Simulation summary

| Compound | System | Method | Conduction band minimum below the vacuum level [eV] |
|---|---|---|---|
| ilmenite-type GeO3Zn(10-11) surface | t_film = 16.5 Å | HSE | 4.51 |